DFT results

According to r2SCAN meta-GGA, Al$_{3}$TcZr$_{2}$ [P6$_{3}$/mmc, hexagonal] has a heat of formation of -0.61 eV per atom.

At the r2SCAN meta-GGA level, Be$_{2}$AuRu [P4/mmm, tetragonal] shows a heat of formation of -0.25 eV per atom.

At the r2SCAN+rVV10 level, Sc$_{7}$SbS$_{5}$ [Cmcm, orthorhombic] shows a heat of formation of -1.86 eV per atom.

According to r2SCAN meta-GGA, MgInGaS4 [P4122] has a heat of formation of -1.03 eV per atom.

At the HSE06+D3 level, GeSb$_{4}$Se$_{7}$ [P-3m1, trigonal] shows a heat of formation of -0.25 eV per atom.

According to r2SCAN meta-GGA, Ni$_{3}$BaSi$_{2}$ [C2/m, monoclinic] has a heat of formation of -0.44 eV per atom.

According to r2SCAN meta-GGA, Ca$_{3}$GeN [Pm-3m, cubic] (spin polarisation off) has a heat of formation of -0.86 eV per atom.

According to r2SCAN+rVV10, CoYGe [Pnma, orthorhombic] has a heat of formation of -0.65 eV per atom.

According to r2SCAN meta-GGA, Ti$_{3}$Pb$_{2}$O$_{8}$ [C2/m, monoclinic] has a heat of formation of -2.70 eV per atom.

According to r2SCAN+rVV10, AgC$_{4}$N$_{3}$ [Ima2, orthorhombic] has a heat of formation of 0.51 eV per atom.

At the HSE06 hybrid DFT level, ThPbN [P4/nmm, tetragonal] shows a heat of formation of -1.26 eV per atom.

At the r2SCAN+rVV10 level, Bi$_{4}$ZnLa$_{2}$ [P-4m2, tetragonal] shows a heat of formation of -0.78 eV per atom.

According to r2SCAN meta-GGA, InAc$_{2}$Te [Cmcm, orthorhombic] has a heat of formation of -1.20 eV per atom.

According to r2SCAN meta-GGA, CuCo$_{3}$Y$_{3}$ [Cmcm, orthorhombic] has a heat of formation of -0.12 eV per atom.

At the r2SCAN meta-GGA level, CoGeTe [Pbca, orthorhombic] shows a heat of formation of -0.12 eV per atom.

At the r2SCAN meta-GGA level, Ga$_{3}$Ag$_{5}$Mg$_{2}$ [P4/mmm, tetragonal] shows a heat of formation of -0.05 eV per atom.

According to r2SCAN+rVV10, CdCu$_{2}$GeTe$_{3}$Se [Cm, monoclinic] has a heat of formation of -0.24 eV per atom.

According to r2SCAN meta-GGA, BiCaO$_{3}$ [P2$_{1}$/c, monoclinic] has a heat of formation of -2.00 eV per atom.

At the HSE06 hybrid DFT level, Ti$_{4}$YLa$_{3}$O$_{14}$ [R-3m, rhombohedral] shows a heat of formation of -3.44 eV per atom.

At the rev-vdW-DF2 level, RhNdCl [P-3m1, trigonal] (spin polarisation off) shows a heat of formation of -1.42 eV per atom.

According to HSE06 hybrid DFT, Zr$_{4}$Sr$_{3}$BaO$_{12}$ [Pm, monoclinic] has a heat of formation of -3.41 eV per atom.

At the r2SCAN+U level, CrCaO$_{3}$ [Pnma, orthorhombic] shows a heat of formation of -2.64 eV per atom.

At the DFT (PBEsol) level, Ti$_{4}$Cu$_{3}$CaO$_{12}$ [Im-3, cubic] shows a heat of formation of -2.37 eV per atom.

At the r2SCAN meta-GGA level, NiCo$_{14}$ [P4$_{2}$/mnm, tetragonal] (spin polarisation off) shows a heat of formation of 0.66 eV per atom.

According to r2SCAN meta-GGA, PdBa$_{2}$O$_{4}$ [Pbam, orthorhombic] has a heat of formation of -1.83 eV per atom.

At the r2SCAN meta-GGA level, NiRh2 [I4/mmm] shows a heat of formation of 0.05 eV per atom.

At the r2SCAN meta-GGA level, CoUGe [Pnma, orthorhombic] shows a heat of formation of -0.40 eV per atom.

At the HSE06 hybrid DFT level, In$_{18}$Mo$_{2}$O$_{36}$S [P-3, trigonal] shows a heat of formation of -1.55 eV per atom.

According to r2SCAN+U, V$_{2}$GaAgO$_{7}$ [P-1, triclinic] has a heat of formation of -2.03 eV per atom.

According to r2SCAN meta-GGA, Au$_{3}$Sr$_{7}$ [P6$_{3}$mc, hexagonal] has a heat of formation of -0.54 eV per atom.

At the r2SCAN meta-GGA level, G-phase Al$_{16}$Co$_{7}$Ti$_{6}$ shows a heat of formation of -0.49 eV per atom.

According to HSE06 hybrid DFT, Au$_{4}$CdGe$_{2}$S$_{7}$ [Cc, monoclinic] has a heat of formation of -0.23 eV per atom.